[ωB97X-D3(BJ)] gas-phase abstraction TaH3Cp2 + OH → TaH2Cp2 + H2O: Hirshfeld partial charge on the Ta atom of the first product = 0.26 e, r_O–H (new bond in product 2) = 0.96 angstrom, Mayer bond order (MBO) of the newly formed O–H bond in the second product = 1.00, O Hirshfeld charge (product 2) = -0.33 e